Calculated properties

| formula | case | functional | remark | result |
|---|---|---|---|---|
| freestanding HfO2 membrane with (-111) faces and 6 cation layers, derived from the monoclinic P21/c polymorph | with 2 H2O taken up on each face, doped with 1 Si for Hf per 44 Å² cell, dopants in the middle layers | r2SCAN on r2SCAN+rVV10 geometries | not checked against measurements | dissolution energy of SiO2 (α-cristobalite) with formation of monoclinic HfO2 2.260 eV per Si |
| free-standing (101) slab of tetragonal (P42/nmc) ZrO2 with 6 cation layers | indexed on a 3.6 × 3.6 × 5.2 Å cell, with 2 H2O taken up on each face, doped with 1 Si for Zr per 45 Å² cell, dopants in the middle layers | PBEsol on r2SCAN+rVV10 geometries | not checked against measurements | dissolution energy of SiO2 (α-cristobalite) with formation of monoclinic ZrO2 0.933 eV per Si |